Computed values

r²SCAN run on calcium yttrium telluride Ca₃YTe₄ [C2/m] (remark: the crystal is unstable) finished: energy to give off solid Te = 2.54 eV per Te atom